Li(H2SeO3)(HSeO3) (Pc)
functional: DFT-r2SCAN
elastic stiffness constant C$_{44}$: 31.0 GPa
elastic stiffness constant C$_{55}$: 18.2 GPa
elastic stiffness constant C$_{66}$: 18.3 GPa
elastic stiffness constant C$_{15}$: 2.6 GPa
elastic stiffness constant C$_{25}$: 3.9 GPa
elastic stiffness constant C$_{35}$: 0.0 GPa

defect chalcopyrite CdAl$_{2}$Te$_{4}$
functional: r2SCAN+rVV10 and r2SCAN
elastic stiffness constant C$_{16}$: 0.5 GPa